First-principles data

- tetragonal Mn₂AlAu (space group P4/mmm): PET-OMat-S (machine-learned potential) C44 83.08 GPa, Hill-averaged Poisson ratio 0.305, aggregate compressional wave velocity VP 4.677 km s⁻¹, transverse acoustic velocity vT in polycrystalline form 2.475 km s⁻¹, Debye temperature ΘD from the average sound velocity 336.9 K
- trigonal Hg₂MgSeTe₂ (space group P3m1): MS2 (remark: doubtful: it includes the strain energy of another functional's geometry) ΔHf -0.51 eV per atom
- tetragonal BaSc₄Ga₅ (space group P4/mmm): PET-OMAD-S (machine-learned potential) GH 26.40 GPa, Young's modulus (Voigt–Reuss–Hill average) 69.61 GPa, C11 71.16 GPa, C12 61.11 GPa, C13 55.90 GPa, C33 87.69 GPa
- orthorhombic CAuClSe (space group Cmcm), -1% biaxial strain in the (010) plane: r2SCAN+D3(BJ) (remark: doubtful) electron band mass 0.90 m₀
- rhombohedral Co₂Ag₂Cu (space group R3m): EAM (force field) C44 38.73 GPa, Hill-averaged Poisson ratio 0.359, aggregate compressional wave velocity VP 4.609 km s⁻¹, transverse acoustic velocity vT in polycrystalline form 2.160 km s⁻¹, Debye temperature ΘD from the average sound velocity 300.8 K
- tetragonal RhNi₄ (space group I4/mmm): TASK D(E) averaged from about 0.2 eV below to about 0.2 eV above EF 1.230 states/eV per atom, spin polarisation in the vicinity of the Fermi level -75.81 %, maximum local spin moment 0.860 μB
- rhombohedral Eu₃SnZnTe₅ (space group R3m): HISS magnetization M 2.10 μB/atom
- trigonal ordered CdMnSe₀.₅Te₁.₅ (space group P3m1): GGA-PBEsol magnetization M 1.25 μB/atom
- rhombohedral Li₂RuBr₆ (space group R3̄): HSE maximum local spin moment 1.666 μB
- tetragonal Cs₅CoSeO₂ (space group P4/mmm): LDA+U maximum local spin moment 1.842 μB
- monoclinic C₄H₄I₂ZnN₂ (space group C2/c): rVV10 (remark: without LO-TO splitting) maximum zone-center phonon frequency (no LO-TO splitting) 3133 1/cm
- TaWCo3Cu (space group R3m): r2SCAN+rVV10 magnetization M 1.06 μB/atom
- C20H18F2N2O4 (space group P-1), at 1 GPa: HSE06+D3(BJ) (remark: doubtful: the cell isn't fully relaxed) lowest zone-centre optic mode frequency (negative when imaginary) 48.21 1/cm
- hexagonal AgHgAl₂O₄ (space group P6̄m2), on the lattice of AgAuAl2O4: GGA-PBEsol theoretical VBM–CBM gap 0.00 eV
- orthorhombic disilicon dinitride oxide (space group Cmc2₁), +3.6% shear strain between [100] and [001]: HSE average nearest-neighbor distance 1.661 Å, minimum distance from O to its nearest neighbors 1.622 Å, first-shell O bond distance (max.) 1.623 Å
- wolframite-type gallium orthotantalate (space group P2/c), -2% biaxial strain in the (010) plane: r²SCAN (remark: doubtful) hole effective mass (harmonic mean over directions) 1.301 m₀
- orthorhombic ordered Sn₀.₂₅Ge₀.₃₇₅Si₀.₃₇₅ (space group Amm2): HSE theoretical VBM–CBM gap 0.44 eV
- trigonal ZrPt₂Se₆ (space group P3̄1m): rev-vdW-DF2 ΔHf -0.60 eV per atom
- tetragonal Fe₂Co₅Ni (space group I4/mmm), -3% uniaxial strain along [001]: DFT-LDA ΔE vs. the undeformed cell 4.444 meV per atom, uniaxial stress (tension positive) -4.535 GPa
- cubic CsNa₂P (space group Fm3̄m): GGA-PBEsol (remark: doubtful) mean clamped-ion dielectric constant 8.462, mean long-wavelength refractive index 2.909
- Mn8V3CrIr4 (space group Pm-3m): PET-OMat-S (machine-learned potential) ΔHf -0.21 eV per atom
- cubic xenon (space group Fm3̄m): r2SCAN+D3(BJ) average volume per atom 61.2 Å3/atom
- trigonal SrMg₂Te₃ (space group P3̄m1): MS2 (remark: doubtful: it includes the strain energy of another functional's geometry) ΔHf -1.17 eV per atom
- orthorhombic Rh₄PdNi (space group Amm2): r²SCAN D(E) averaged from about 0.2 eV below to about 0.2 eV above EF 1.305 states/eV per atom, spin polarisation in the vicinity of the Fermi level -4.45 %, maximum local spin moment 1.082 μB
- monoclinic KPbCoH₆ (space group Cm): r²SCAN ΔHf -0.05 eV per atom
- WTaTe4 (space group Cmm2): r2SCAN+rVV10 ΔHf -0.22 eV per atom
- C4H4FN3O (space group P21/c), at 2 GPa: PBEsol+D3(BJ) theoretical minimum direct band gap 3.241 eV
- orthorhombic C₅H₃Cl₂N (space group Fmm2): r2SCAN+D3(BJ) mass density 1.650 g/cm^3, average nearest-neighbor distance 1.266 Å, unit-cell parameter a 6.473 Å, b-axis length 15.19 Å, lattice parameter c 6.060 Å, average first-shell bond length around the Cl site 1.742 Å
- triclinic CsAgAu₂Se₂ (space group P1̄): GGA-PBEsol energy relative to the C2/m ordering with 67% unlike pairs 0.009 meV per atom
- tetragonal LuFeSi (space group P4/nmm): HSE average volume per atom 16.6 Å3/atom
- RuCuAl (space group Imma): r²SCAN first-shell Ru bond distance (max.) 2.995 Å
- orthorhombic ordered CdPbSe₀.₅Te₁.₅ (space group Fmm2): PET-OMAD-S (machine-learned potential) (remark: without LO-TO splitting) maximum zone-center phonon frequency (no LO-TO splitting) 168 1/cm